First-principles data

crystal	symmetry	theory	remark	result
orthorhombic CoGa2Sc	No. 63	r2SCAN	-	C44 73.6 GPa; C55 99.4 GPa; C66 23.4 GPa
monoclinic Ag2In4Y3	No. 12	r2SCAN	-	C11 124 GPa; C12 52.7 GPa; C13 35.9 GPa; C22 135 GPa; C23 47.0 GPa; C33 112 GPa
C12H14N2O6P2Zn	P-1	r2SCAN+rVV10	-	C11 44.0 GPa; C12 15.4 GPa; C13 15.5 GPa; C22 51.0 GPa; C23 19.7 GPa; C33 28.4 GPa
BaPdO3	P63mc	r2SCAN	-	C11 125 GPa; C12 43.8 GPa; C13 25.3 GPa; C33 196 GPa; C44 9.2 GPa
monoclinic Se8V3W	No. 8	r2SCAN+rVV10	-	C46 -9.4 GPa
orthorhombic La3PdSi2	No. 62	r2SCAN	-	C11 94.4 GPa; C12 41.4 GPa; C13 43.4 GPa; C22 116 GPa; C23 39.3 GPa; C33 64.8 GPa
K2Cu3(SeO3)4	P-1	r2SCAN	-	C45 0.4 GPa; C46 -0.9 GPa; C56 -3.0 GPa
orthorhombic BaPdScSe3	No. 62	r2SCAN+rVV10	-	C11 76.2 GPa; C12 38.3 GPa; C13 37.9 GPa; C22 87.4 GPa; C23 33.0 GPa; C33 86.5 GPa
orthorhombic PdSe2	No. 64	r2SCAN+rVV10	elastically unstable	C11 133 GPa; C12 57.5 GPa; C13 34.0 GPa; C22 115 GPa; C23 27.2 GPa; C33 42.6 GPa
orthorhombic Ca2MgPd2	No. 71	r2SCAN	-	C44 19.5 GPa; C55 27.1 GPa; C66 30.4 GPa
hexagonal BNdNi4	No. 191	r2SCAN	-	C11 270 GPa; C12 108 GPa; C13 106 GPa; C33 299 GPa; C44 69.6 GPa
monoclinic La3Ru2Sn3	No. 12	r2SCAN	-	C44 33.9 GPa; C55 16.4 GPa; C66 47.9 GPa; C15 8.0 GPa; C25 -1.5 GPa; C35 -1.0 GPa
tetragonal BiInNb2Rh2	No. 122	r2SCAN	-	C11 238 GPa; C12 118 GPa; C13 117 GPa; C33 233 GPa; C44 58.1 GPa; C66 59.1 GPa
monoclinic ordered RuTe1.5Se0.5	No. 6	r2SCAN+rVV10	-	C11 38.0 GPa; C12 29.5 GPa; C13 32.5 GPa; C22 166 GPa; C23 52.7 GPa; C33 158 GPa
orthorhombic FeMnNb	No. 74	r2SCAN	-	C11 266 GPa; C12 75.3 GPa; C13 99.4 GPa; C22 294 GPa; C23 77.2 GPa; C33 260 GPa
orthorhombic INaO3	No. 62	r2SCAN	-	C11 68.4 GPa; C12 17.4 GPa; C13 16.7 GPa; C22 43.9 GPa; C23 30.2 GPa; C33 73.7 GPa
MoPt2GeSi2	Pmc21	r2SCAN	-	C44 58.1 GPa; C55 106 GPa; C66 123 GPa
o-PSi	-	r2SCAN+rVV10	-	C44 16.4 GPa; C55 8.9 GPa; C66 43.5 GPa
monoclinic Cu2HgSeSnTe3	No. 8	r2SCAN+rVV10	-	C11 85.3 GPa; C12 29.7 GPa; C13 46.6 GPa; C22 87.6 GPa; C23 46.1 GPa; C33 71.2 GPa
Mg6PdCu	I4/mmm	r2SCAN	-	C11 109 GPa; C12 20.7 GPa; C13 46.9 GPa; C33 54.1 GPa; C44 59.5 GPa; C66 26.5 GPa
trigonal Ga2MnNi3	No. 164	r2SCAN	elastically unstable	C11 282 GPa; C12 137 GPa; C13 91.7 GPa; C33 310 GPa; C44 37.8 GPa; C14 -54.2 GPa
BaCaPdAl	R3m	r2SCAN+rVV10	-	C11 43.7 GPa; C12 30.2 GPa; C13 10.7 GPa; C33 30.4 GPa; C44 5.5 GPa; C14 3.4 GPa
Nb2PdPt3	Pmm2	r2SCAN	-	C11 389 GPa; C12 214 GPa; C13 121 GPa; C22 357 GPa; C23 215 GPa; C33 413 GPa
LaAgTeSe	P21/c	r2SCAN+rVV10	-	C11 72.7 GPa; C12 38.8 GPa; C13 45.2 GPa; C22 102 GPa; C23 48.9 GPa; C33 82.5 GPa